r2SCAN+rVV10 gives La5CuBi3 [P63/mcm, #193] a DOS(EF) of 0.79 per eV per atom.

r2SCAN meta-GGA gives BaLa3Au4 [Pm, #6] a DOS(EF) of 0.91 per eV per atom.

r2SCAN meta-GGA predicts that Y8MgAg2 [C2/m, #12] has a DOS(EF) of 0.70 per eV per atom.

r2SCAN meta-GGA gives LaRh4In6 [I-42m] a DOS(EF) of 0.52 per eV per atom.

r2SCAN meta-GGA gives Y2ScInC [P4/mmm, #123] a DOS(EF) of 0.096 per eV per atom.

r2SCAN meta-GGA gives Hf3Ti4Bi2 [C2/m] a DOS(EF) of 0.68 per eV per atom.

r2SCAN meta-GGA gives Ca3Ag5Ga6 [Immm, #71] a DOS(EF) of 0.34 per eV per atom.

r2SCAN meta-GGA gives Sc5Ru6Si [Immm, #71] a DOS(EF) of 0.52 per eV per atom.

r2SCAN meta-GGA gives Mg3CuAu12 [P4/mmm, #123] a DOS(EF) of 0.31 per eV per atom.

r2SCAN meta-GGA gives IrPt2Cu [Cmmm, #65] a DOS(EF) of 0.68 per eV per atom.

r2SCAN meta-GGA predicts that NiHg4 [Im-3m, #229] has a DOS(EF) of 0.25 per eV per atom.

r2SCAN meta-GGA predicts that HfV2 [P63/mmc] has a DOS(EF) of 1.43 per eV per atom.

r2SCAN meta-GGA gives Sr2Pd3AgAl4 [P-4m2] a DOS(EF) of 0.52 per eV per atom.

r2SCAN meta-GGA gives YMg7Zn5 [Imm2, #44] a DOS(EF) of 0.28 per eV per atom.

r2SCAN+rVV10 gives La3MgO [Imm2] a DOS(EF) of 0.96 per eV per atom.

r2SCAN+U predicts that Mn8O13F3 [P1, #1] has a DOS(EF) of 0.051 per eV per atom.

r2SCAN meta-GGA gives Cr2CoIr8 [C2/m, #12] a DOS(EF) of 0.72 per eV per atom.

r2SCAN meta-GGA gives Ca3MgAl8 [R3m] a DOS(EF) of 0.43 per eV per atom.

r2SCAN meta-GGA gives CaMgAu [I4/mmm, #139] a DOS(EF) of 0.49 per eV per atom.

r2SCAN meta-GGA predicts that LaMgAgGa [F-43m] has a DOS(EF) of 0.41 per eV per atom.

r2SCAN+rVV10 gives InPa2Se6 [C2/m] a DOS(EF) of 0.29 per eV per atom.

r2SCAN meta-GGA predicts that PdAg4 [C2/m] has a DOS(EF) of 0.26 per eV per atom.

r2SCAN meta-GGA gives GdCuSi [P63/mmc, #194] a DOS(EF) of 0.46 per eV per atom.

r2SCAN meta-GGA gives Sc6AlAs2 [P-62m, #189] a DOS(EF) of 0.51 per eV per atom.

r2SCAN meta-GGA gives CaInGa3 [Pmn21, #31] a DOS(EF) of 0.19 per eV per atom.

r2SCAN+rVV10 predicts that HgBiSb [P21/m, #11] has a DOS(EF) of 0.19 per eV per atom.

r2SCAN meta-GGA gives BaPt2ZnIn [I-4m2] a DOS(EF) of 0.46 per eV per atom.

r2SCAN meta-GGA gives BaPt2In [R-3m, #166] a DOS(EF) of 0.37 per eV per atom.

r2SCAN meta-GGA predicts that SrAg2InSn [Imm2] has a DOS(EF) of 0.40 per eV per atom.

r2SCAN+rVV10 gives LiSnN [C2/m, #12] a DOS(EF) of 0.034 per eV per atom.

r2SCAN meta-GGA gives La3Ag7Si4 [C2/m] a DOS(EF) of 0.31 per eV per atom.

r2SCAN meta-GGA predicts that ScFe5Al7 [Imm2] has a DOS(EF) of 0.35 per eV per atom.